Simulation summary

r2SCAN+D3(BJ) gives the (100) surface of CaPdAgSi2 in I-4m2 (8.4 Å film) a surface energy γ of 1.4 J/m2.